DFT results

PtNiCu2 [I-4m2] by PBEsol → formation enthalpy -0.06 eV per atom
HfTi3 [P4/mmm] by PET-OMAD-S (machine-learned potential) → formation enthalpy 0.08 eV per atom